First-principles data

## NbIn (space group #139), substitutional Pb impurity at the In site (Pb_In), 1 in 12
MS0 results
remark: doubtful: the cells may differ in a second way, such as a distortion that only some of them made, so their differences needn't come from the stated change
density of electronic states g(E) within roughly 0.4 eV on either side of the Fermi level: 0.561 states/eV per atom

## HfNb2Si2C5 (space group Cm)
optB88-vdW results
density of electronic states g(E) within roughly 0.4 eV on either side of the Fermi level: 0.355 states/eV per atom

## PtPb2 (space group I4/mcm)
OFR2 results
density of electronic states g(E) within roughly 0.4 eV on either side of the Fermi level: 0.494 states/eV per atom

## TiMoB4 (space group P6/mmm), O substituting for B, 1 in 16
r²SCAN+rVV10 results
density of electronic states g(E) within roughly 0.4 eV on either side of the Fermi level: 0.295 states/eV per atom

## Ti₈O₁₅ (space group #2)
DFT (LDA) results
density of electronic states g(E) within roughly 0.4 eV on either side of the Fermi level: 0.514 states/eV per atom
largest single-site spin moment (m_max): 0.002 μB

## YFePd₆ (space group #123), substitutional La impurity at the Y site (La_Y), 1 in 4
DFT-PBEsol results
density of electronic states g(E) within roughly 0.4 eV on either side of the Fermi level: 0.739 states/eV per atom
degree of spin polarisation around EF: -14.66 %
total spin moment per cell: 16.98 μB
largest single-site spin moment (m_max): 3.387 μB

## NiSnSb (space group #166), substitutional Bi impurity at the Sb site (Bi_Sb), 1 in 8
optB88-vdW results
density of electronic states g(E) within roughly 0.4 eV on either side of the Fermi level: 0.512 states/eV per atom

## molybdenum mononitride (space group #194)
HSEsol results
density of electronic states g(E) within roughly 0.4 eV on either side of the Fermi level: 0.289 states/eV per atom

## WMo₅N₃ (space group #156)
HISS results
density of electronic states g(E) within roughly 0.4 eV on either side of the Fermi level: 0.409 states/eV per atom

## BaCuSn (space group #187), neutral Cu-on-Sn antisite (Cu_Sn), 24-atom cell
r²SCAN+SOC results
density of electronic states g(E) within roughly 0.4 eV on either side of the Fermi level: 0.570 states/eV per atom

## PtAu₇ (space group #225), neutral Au-on-Pt antisite (Au_Pt), 32-atom cell
GAM results
density of electronic states g(E) within roughly 0.4 eV on either side of the Fermi level: 0.264 states/eV per atom

## Hf₂Ta₃VC₆ (space group #12)
DFT-PBEsol results
density of electronic states g(E) within roughly 0.4 eV on either side of the Fermi level: 0.327 states/eV per atom

## LiCu₃MnS₄ (space group #215)
DFT (r2SCAN) results
density of electronic states g(E) within roughly 0.4 eV on either side of the Fermi level: 0.417 states/eV per atom
degree of spin polarisation around EF: 91.87 %
largest single-site spin moment (m_max): 3.202 μB

## BaPtZn3 (space group I4mm), neutral Zn vacancy (4-fold site), 25-atom cell
r²SCAN+SOC results
density of electronic states g(E) within roughly 0.4 eV on either side of the Fermi level: 0.462 states/eV per atom

## ordered Hf₀.₅Zr₀.₅S₁.₂₅Te₀.₇₅ (space group #1), neutral Te-on-S antisite (Te_S) (site 4 of 5), 24-atom cell
rev-vdW-DF2 results
density of electronic states g(E) within roughly 0.4 eV on either side of the Fermi level: 0.194 states/eV per atom

## ZrTi₂V₃C₆ (space group #2), neutral Ti monovacancy (v_Ti), 24-atom cell
DFT (r2SCAN) results
density of electronic states g(E) within roughly 0.4 eV on either side of the Fermi level: 0.318 states/eV per atom

## Ca₂Pt₄Zn₃Sn (space group #115), neutral Zn monovacancy (V_Zn) (8-fold site), 30-atom cell
DFT-PBEsol results
density of electronic states g(E) within roughly 0.4 eV on either side of the Fermi level: 0.356 states/eV per atom

## Ca₂Cu₃O₅ (space group #65)
hybrid DFT (HSE06) results
density of electronic states g(E) within roughly 0.4 eV on either side of the Fermi level: 0.201 states/eV per atom

## PtNi₃Al₄ (space group #139)
r²SCAN+rVV10 results
density of electronic states g(E) within roughly 0.4 eV on either side of the Fermi level: 0.423 states/eV per atom

## AlMo₆ (space group #12)
DFT-PBEsol results
density of electronic states g(E) within roughly 0.4 eV on either side of the Fermi level: 0.664 states/eV per atom

## ordered PtSe₁.₈Te₀.₂ (space group #1), neutral Pt-on-Se antisite (Pt_Se) (site 7 of 9), 30-atom cell
DFT (LDA) results
density of electronic states g(E) within roughly 0.4 eV on either side of the Fermi level: 0.247 states/eV per atom

## Ta3NbC (space group P-1), neutral Ta vacancy (site 1 of 3), 30-atom cell
DFT-PBEsol results
density of electronic states g(E) within roughly 0.4 eV on either side of the Fermi level: 0.672 states/eV per atom

## Cu7GaAl4 (space group P-1), neutral Ga-on-Al antisite (next to 4 Al and 8 Cu), 24-atom cell
DFT-PBEsol results
density of electronic states g(E) within roughly 0.4 eV on either side of the Fermi level: 0.232 states/eV per atom

## NiAl2 (space group I4/mmm), In substituting for Al (10-fold site), 1 in 20
DFT-PBEsol results
density of electronic states g(E) within roughly 0.4 eV on either side of the Fermi level: 0.388 states/eV per atom

## AgCuZn₂ (space group #119), neutral Cu-on-Ag antisite (Cu_Ag), 36-atom cell
DFT (r2SCAN) results
density of electronic states g(E) within roughly 0.4 eV on either side of the Fermi level: 0.208 states/eV per atom

## Hf₃Zr₂C₂N₃ (space group #12), substitutional Bi impurity at the Hf site (Bi_Hf) (next to 3 C and 3 N), 1 in 9
hybrid DFT (HSE06) results
density of electronic states g(E) within roughly 0.4 eV on either side of the Fermi level: 0.191 states/eV per atom

## titanium arsenide (space group #63)
DFT-PBEsol results
density of electronic states g(E) within roughly 0.4 eV on either side of the Fermi level: 0.498 states/eV per atom

## TiCo₃ (space group #194)
DFT (r2SCAN) results
remark: doubtful
density of electronic states g(E) within roughly 0.4 eV on either side of the Fermi level: 0.815 states/eV per atom
degree of spin polarisation around EF: -83.00 %
largest single-site spin moment (m_max): 1.357 μB

## Ru₅Ir (space group #189)
DFT-PBEsol results
density of electronic states g(E) within roughly 0.4 eV on either side of the Fermi level: 0.808 states/eV per atom

## nickel monoaluminide (space group #141), substitutional Pt impurity at the Ni site (Pt_Ni), 1 in 18
DFT-PBEsol results
density of electronic states g(E) within roughly 0.4 eV on either side of the Fermi level: 0.275 states/eV per atom

## Ta₃Mo₁₃ (space group #38), substitutional Hf impurity at the Ta site (Hf_Ta) (site 1 of 2), 1 in 6
r²SCAN+SOC results
density of electronic states g(E) within roughly 0.4 eV on either side of the Fermi level: 0.491 states/eV per atom

## CePd₂In₈ (space group #12)
DFT-PBEsol results
density of electronic states g(E) within roughly 0.4 eV on either side of the Fermi level: 1.425 states/eV per atom